Computed values

With transition-state theory on r2SCAN+rVV10, we obtain for the reaction Si-C + CH3OH → Si-OCH3 + H-C of one molecule with one Si-C bond in amorphous hydrogenated silicon carbide (a-SiC:H) containing 42 at.% hydrogen (Si40C44H60 model) (one 1.88 Å bond, chosen for its low-lying saddle point, between the attacked Si (bonded to 4 C) and the leaving C (bonded to 4 Si, at 85°, 119° and 137° to the bond)) (remark: not checked against measurements; the glass is a bond-switching model; other bonds change too; the attacked bond doesn't fully break; no tunnelling or back reaction) a log10 of the prefactor in s⁻¹ (including the zero-point term, 25 °C) of 14.9, a log10 of the rate constant in s⁻¹ (once the molecule is beside the bond, 400 °C) of 3.1, a log10 of the rate per bond in s⁻¹ (in equilibrium with the gas at 1 bar, 400 °C) of -3.9, a log10 of the prefactor in s⁻¹ (including the zero-point term, 400 °C) of 13.4, a log10 of the rate constant in s⁻¹ (once the molecule is beside the bond, 900 °C) of 7.0 and a log10 of the rate per bond in s⁻¹ (in equilibrium with the gas at 1 bar, 900 °C) of -0.3.